Computed values

- bare h-La2O3(0001), C atom (bonded to 3 H and C; one of 2 alike) of intact adsorbed iPrOH, coverage 0.83 per nm²: r2SCAN+rVV10 carbon–hydrogen bond length 1.09 Å, carbon–carbon bond length 1.51 Å, Δz above the uppermost heavy atom of the adsorbate-free surface 3.4 Å
- rutile TiO2 (P42/mnm), Os on Ti's site, charge +3, spin 1/2, about D2h symmetry, nucleus: Ti with 6 O at 1.91 to 2.09 Å, 3.64 Å from the atom with the most spin, mean of 4 alike: DD-PBE0 on HSE06 geometries (remark: hardly checked against measurements for such a metal) isotropic hyperfine parameter a for ⁴⁷Ti -3.08 MHz, ⁴⁷Ti anisotropic hyperfine coupling b (A∥ = a + 2b) -0.42 MHz
- otherwise H-passivated diamond(001)-2×1, reaction H(g) + CH3* → CH4(g) (abstraction by a radical) at a surface C atom, a neighbouring C bears H, 1.01 nm² cell: transition-state theory on HSE06-D3(BJ)//r2SCAN+rVV10 (remark: r2SCAN+rVV10 missed its lab check on barriers) log10 of the number of barrier crossings per second per free site from the gas at 1 Torr, 700 °C -1.5, log10 of the number of barrier crossings per second per free site from the gas at 1 Torr, 900 °C -0.3, log10 of the number of barrier crossings per second per free site from the gas at 1 Torr, 1100 °C 0.6
- Ge (Fd-3m), ordered alloy with C on 1 of 16 Ge sites, neutral Ge15C cell of symmetry F-43m, in tension along [111], other stresses relaxed: DFT (r2SCAN) transverse strain along [1-10] at 1% tensile strain -0.2 %, transverse strain along [1-10] at 2.5% tensile strain -0.4 %, transverse strain along [1-10] at 5% tensile strain -0.7 %, transverse strain along [1-10] at 7.5% tensile strain -1.0 %, transverse strain along [1-10] at 10% tensile strain -1.2 %, transverse strain along [1-10] at 12.5% tensile strain -1.4 %
- clean (0001) surface of β-Si3N4, C atom (in C11H22HfN3; bonded to 3 H and N; one of 6 alike) of reacted HfCp(NMe2)3 (split into C11H22HfN3 (on N and Si) and H (on N)), coverage 0.67 per nm²: HSE06 ΔSCF on r2SCAN+rVV10 geometries (remark: its lab check passed, but had no case like this; the surface is metastable, as it has a lower form; other products may be lower) C 1s core ionization energy (relative to the vacuum level of the surface with no adsorbate, calibrated using one experimental peak) 290.99 eV
- AlH(CH3)Cl* dissociation to AlHCl* + CH3* on NiAl(100)-Al: harmonic transition-state theory on rev-vdW-DF2 (remark: this method missed its lab check on barriers) base-10 logarithm of the forward reaction rate constant in s⁻¹ at 200 °C 7.6, base-10 logarithm of the forward reaction rate constant in s⁻¹ at 300 °C 8.4, base-10 logarithm of the forward reaction rate constant in s⁻¹ at 400 °C 9.0, log10 of the backward rate constant in site⁻¹ s⁻¹ at 300 °C and unit coverages 6.3, log10 of the reactive sticking probability at 300 °C 0.0
- gaseous tBuI, name: tert-butyl iodide: G0W0@ωB97X-D3(BJ)//ωB97X-D3(BJ) binding energy of the occupied level numbered 1 from the HOMO, degenerate sets counted once 9.3 eV, binding energy of the occupied level numbered 2 from the HOMO, degenerate sets counted once 10.9 eV, binding energy of the occupied level numbered 3 from the HOMO, degenerate sets counted once 12.5 eV, binding energy of the occupied level numbered 4 from the HOMO, degenerate sets counted once 13.6 eV, binding energy of the occupied level numbered 5 from the HOMO, degenerate sets counted once 14.2 eV, binding energy of the occupied level numbered 6 from the HOMO, degenerate sets counted once 15.6 eV
- zinc-blende GaP (F-43m), Cd on Ga's site next to a vacancy of P, in its lowest form at each charge: DFT (r2SCAN) (remark: not checked against measurements) lowest diagonal component of the elastic dipole tensor in its principal axes, for charge state -1 and a Fermi level at the valence band edge (positive if it swells the crystal) -12.8 eV, middle principal elastic dipole moment at charge -1, Fermi level at VBM (sign convention: positive expands the crystal) -7.8 eV, largest elastic dipole eigenvalue at charge -1, Fermi energy at the valence-band maximum (positive if the lattice expands) -0.1 eV
- a-InZnO (In:Zn = 2:1), O atom (bonded to 2 In and 1 Zn; 2.87 Å from the defect) at an O vacancy holding two H (charge +2; as one H on metal and a hydroxyl; the missing O was bonded to 4 In; nearest metals In at 1.9 Å, In at 2.4 Å, In at 2.5 Å, In at 2.9 Å and Zn at 3.5 Å): HSE06 on r2SCAN geometries (remark: such values missed their lab check; a learned potential made the glass) ¹⁷O QCC (C_Q) 5.48 MHz
- gas-phase reaction In(CH3)(OH)2 + H2O → In(OH)3 + CH4: CCSD(T)//ωB97X-D3(BJ) (remark: the same calculation in ωB97M-V missed its lab check on activation energies; its basis overbinds saddles with such heavy atoms, so the barrier is probably too low) 298 K activation enthalpy for the singlet channel measured from the separated-reactant asymptote 78.0 kJ mol⁻¹
- amorphous-phase CaMgSi2O6, one H2 molecule, at one cell's lowest site, centred 2.4 Å from the nearest atom of the undisturbed glass, closest contact H to O 2.18 Å, at rest: r2SCAN+rVV10 (remark: a learned potential made the glass) highest harmonic frequency of the guest (host atoms fixed) 4290 cm-1, 2nd highest harmonic frequency of the guest (host atoms fixed) 710 cm-1, 3rd highest guest harmonic frequency in the frozen-host approximation 510 cm-1, ω_harm of the guest (4th highest mode, fixed host) 490 cm-1, ω_harm of the guest (5th highest mode, fixed host) 320 cm-1, ω_harm of the guest (6th highest mode, fixed host) 180 cm-1
- organosilicate glass (SiCOH) with one methyl group to three Si (modelled as Si30C10O55H30), reaction Si-O + H2S → Si-SH + H-O of one molecule with one Si-O bond, at the bond with the lowest transition state found: rev-vdW-DF2 on r2SCAN+rVV10 geometries (remark: barely checked against measurements; the glass is a bond-switching model; probably about 0.2 eV too low, to judge by coupled cluster on molecules) reaction barrier measured from the molecule's most stable state beside the bond 1.58 eV
- dissociation of adsorbed MoOF4 into adsorbed MoOF3 and F on B-precovered Mo(110) (23.2 B atoms per nm²), 1.12 nm² cell: r2SCAN+rVV10//rev-vdW-DF2 (remark: the same calculation in rev-vdW-DF2 missed its lab check on clean surfaces' barriers; DFT didn't follow the whole path) activation energy from the adsorbed reactant 0.14 eV, E_TS relative to the gas-phase reactant -0.64 eV
- amorphous Ga-Zn oxide (Ga:Zn = 5:1), O atom (bonded to 3 Ga; 3.12 Å from the defect) at an O vacancy (charge +2; the missing O was bonded to 3 Ga; nearest metals Ga at 1.5 Å, Ga at 2.0 Å, Ga at 2.8 Å, Ga at 3.0 Å and Ga at 3.4 Å): DFT (r2SCAN) (remark: not checked against measurements; a learned potential made the glass; without the cell's charged background, about 0.2 eV higher per unit of positive charge; with the core hole its sign may differ) initial-state contribution to the O 1s binding energy shift from the average over O atoms in the defect-free film -0.43 eV, initial-state O 1s core-level shift (CLS) from the same atom's binding energy in the pristine structure -0.41 eV
- Nd-doped polar orthorhombic ZrO2 (Pca2₁) with Nd on 6.25% of cation sites and charge-compensating vacancies on 1.56% of O sites, clamped to the polar phase's (111) plane at -2% biaxial strain, in its own lowest orientation, one quasi-random Zr30Nd2O63 cell: DFT (PBEsol) (remark: not checked against measurements) min(a_pc, b_pc, c_pc) 5.063 Å, intermediate pseudocubic lattice constant 5.095 Å, length of the longest pseudocubic cell edge 5.231 Å
- hydrogenated amorphous silicon (a-Si:H) containing 10% hydrogen (H12Si108 supercell), reaction Si-H + NH3 → Si-NH2 + H2 of one molecule with one Si-H bond, at one 1.5 Å bond picked as typical, with the attacked Si bonded to H at 1.50, Si at 2.35, Si at 2.36 and Si at 2.36 Å, and the leaving H to 1 Si, in the product: r2SCAN+rVV10 (remark: a learned potential made the glass) separation between the Si under attack and the incoming molecule's N 1.73 Å
- the reaction Ir(cyclo[C(CH2)CHCHCHCH])(chd)* → Ir(chd)* + cyclo[C(CH2)CHCHCHCH]* on Ir(100), chd: 1,3-cyclohexadiene: optB88-vdW//rev-vdW-DF2 (remark: this method puts whole depositions too far uphill; an adsorbate's ring lies on the surface, and has nearly left its metal) ΔE_rxn (species adsorbed separately) -0.26 eV
- gas-phase TiCl4 + GeH3 abstraction product complex before separation into TiCl3 and GeH3Cl, doublet: ωB97X-D3(BJ) Ti-Cl internuclear distance for the bond broken in going from reactants to products 2.46 Å, Mayer bond order of the Ti–Cl bond broken in the reaction 0.47, Ge-Cl internuclear distance for the bond formed in going from reactants to products 2.23 Å, Mayer bond order of the new Ge–Cl bond made by the reaction 0.76
- short-circuited W(110)/Hf0.5Zr0.5O2(001)/W(110) capacitor with a polar Pca2_1 film, 8 cation planes thick, ordered alloy, bcc W strained to fit the film, abrupt single-domain model, polarization counted from cubic fluorite, with 1/2 O added for each outermost cation at its top interface, at the top electrode: RPBE on r2SCAN+rVV10 geometries (remark: the same calculation in r2SCAN+rVV10 missed its lab check; includes any change in the interface's bonding) change in electron Schottky barrier height on polarization reversal (P away from minus toward the electrode) 0.13 eV
- amorphous SiO2 with surface trimethylsilyloxy (2.1 nm⁻²) and OH (2.1 nm⁻²) species, band of the antisymmetric Si-O stretch of OH bonded to Si (one mode per cell), 1.5 nm² cell: DFT (PBEsol) (remark: not checked against measurements; one small patch, and a learned potential made the glass) IR band intensity per simulation cell (electric field along the surface normal) 8.6 km/mol
- theta-Al2O3 (C2/m), v(Al) center, on the Al site with 4 O neighbours at a mean 1.77 Å, net spin 2 μB at charge -1 and 1 μB at charge -2, in a metastable form at charge -2: DD-r2SCAN (remark: such values missed their lab check) photoluminescence linewidth at 0 K for recombination of a conduction-band electron with the defect in charge state -1 0.79 eV, spectral width of the emission at T = 0 K (h⁺ capture, initial q = -2) 0.80 eV
- gaseous AsHCl2, name: dichloroarsine: binary-encounter-Bethe (BEB) theory on G0W0 levels//ωB97X-D3(BJ) (remark: this method missed its lab check) total electron ionization (EI) cross-section maximum 11.2 Å²
- the reaction Rh(acac)(CO)2* → Rh(CH3C(O)CHC(CH2)O)(CO)2* + H* on Rh(100), acac: acetylacetonate: rev-vdW-DF2 (remark: this method missed its lab check) activation energy from the adsorbed reactant 0.50 eV, E_TS relative to the gas-phase reactant -3.58 eV
- a-GaZnO (Ga:Zn = 1:1), O atom (bonded to 1 Ga and 2 Zn at 1.87 to 1.99 Å), defect-free, quenched sample 5: HSE06 on r2SCAN geometries (remark: such values missed their lab check; a learned potential made the glass) ¹⁷O QCC (C_Q) -4.51 MHz
- short-circuited Mo(110)/Hf0.5Zr0.5O2(001)/Mo(110) capacitor with a polar Pca2_1 film, 8 cation planes thick, ordered alloy, bcc Mo strained to fit the film, single domain, polarization counted from cubic fluorite, with Si in place of all the outermost cations at its top interface, polarized toward the top interface: LDA on r2SCAN+rVV10 geometries (remark: not checked against measurements; an interface reacted) out-of-plane internal field E_int in the film (positive if parallel to the polarization) -2.9 MV/cm
- a-InZnO (In:Zn = 1:1), O atom (bonded to 2 In and 2 Zn; 3.57 Å from the defect) at interstitial H (charge -1; as a hydroxyl; nearest metals Zn at 2.4 Å, Zn at 2.5 Å, Zn at 2.6 Å, Zn at 2.8 Å and In at 3.3 Å): DFT (r2SCAN) (remark: such values missed their lab check; a learned potential made the glass; it may ionize in a larger cell; metals trap two of the electrons, and in HSE06 such forms are almost never as stable as charge +1) ¹⁷O QCC (C_Q) 1.06 MHz, asymmetry η_Q of the quadrupole coupling tensor 0.86
- ruthenium interfacial diffusion at the coincidence-lattice interface of Mo(110) against Ti-terminated TiN(111), matched at 14:13 surface cells, rotated by 0.8°, TiN strained by 0.2% and -2.7%: RPBE (remark: the same calculation in r2SCAN missed its lab check; an idealized interface; may depend on the cell's width) Ru interstitial/interstitialcy migration energy, [-111] direction 1.31 eV, Ru interstitial/interstitialcy migration energy, [1-12] direction 1.31 eV
- reaction Ru(CO)5* → Ru(CO)4* + CO* on Al-terminated RuAl(100) whose surface already holds 6.2 CO per nm², 1.61 nm² cell: RPBE//rev-vdW-DF2 (remark: the reactant is unbound in this method, so this means little; the top lies below the separated reactants or products) activation energy from the adsorbed reactant -0.03 eV
- amorphous 5:1:3 indium-gallium-zinc oxide, O atom (neighbours Ga at 1.80 Å (which has 4 O), In at 2.18 Å (6 O), In at 2.19 Å (6 O)), defect-free, quenched sample 6, 1 eV broadening, energy scale calibrated to ZnO's measured peak: LAK with a full core hole on r2SCAN geometries (remark: such values missed their lab check; a learned potential made the glass) O K-edge absorption onset at a cross section of 0.25 Mb 531.74 eV, O K-edge XAS centroid (528–548 eV) 538.00 eV, energy position of peak 1 of 3 in the O K-edge X-ray absorption near-edge structure 534.4 eV, E_peak (O K-edge XAS, 2nd of 3 peaks) 537.7 eV, energy position of peak 3 of 3 in the O K-edge absorption spectrum 544.0 eV
- reaction SiH2I2* → SiH2I* + I* on Si-terminated MnP-type RhSi(011) (axes b < a < c) precovered with 4.4 PF3 per nm², 1.58 nm² cell: harmonic transition-state theory on RPBE//rev-vdW-DF2 (remark: the reactant is unbound in this method, so this means little) base-10 logarithm of the forward reaction rate constant in s⁻¹ at 200 °C -12.8, base-10 logarithm of the forward reaction rate constant in s⁻¹ at 300 °C -8.4, base-10 logarithm of the forward reaction rate constant in s⁻¹ at 400 °C -5.4
- InGaZnO4 with an amorphous structure, Ga atom (bonded to 4 O; to 5 O without the defect; 2.43 Å from the defect) at an O vacancy (charge +2; the missing O was bonded to 2 Ga and 1 Zn; nearest metals Zn at 2.1 Å, Ga at 2.4 Å, Zn at 2.9 Å, Ga at 2.9 Å and In at 3.1 Å): HSE06 on r2SCAN geometries (remark: such values missed their lab check; a learned potential made the glass) ⁷¹Ga QCC (C_Q) -18.2 MHz
- freestanding (001)-oriented antipolar Pbca HfO2 thin film with a thickness of 6 cation layers, indexed on a 10.0 × 5.2 × 5.0 Å cell, bare, doped with 1 Si for Hf per 52 Å² cell, dopants in the second cation layer: r2SCAN+rVV10 (remark: this method missed its lab check; includes a lasting rearrangement of the host) energy change on moving Si from the middle of the film to this site (negative if favorable) -1.604 eV per Si